First-principles data

Compound, Space group, Functional, V/N [Å³ per atom]
AsTe, P-3m1, r2SCAN+rVV10, 27
C30H18F4, "P-1, No. 2", r2SCAN+rVV10, 9
Hf3InCN, "P-3m1, No. 164", r2SCAN, 15
IrSbXeF12, "Cc, No. 9", r2SCAN+rVV10, 15
CaCu4Al2, "I4/mmm, No. 139", r2SCAN, 15
CaYZn, "I4mm, No. 107", r2SCAN, 28
Y3FePd12, P4/mmm, r2SCAN, 16
KAcPtO3, C2/m, r2SCAN, 17
ZrTaNi2, "Amm2, No. 38", r2SCAN, 15
LiVMoO4Cl, "P21/m, No. 11", r2SCAN+U, 15
BaNpVO6, "P312, No. 149", r2SCAN, 16
ZnC, P63/mmc, r2SCAN+rVV10, 13